## Sn3CuAgAu7 (space group Imm2, no. 44)
PBEsol results
volume: 18.0 Å³ per atom